Calculated properties

When a random solid solution of Cu2Zn0.083Mg0.917SiSe4 (Pmn2_1) is calculated with r2SCAN meta-GGA, the atomic volume is 22 Å³/atom.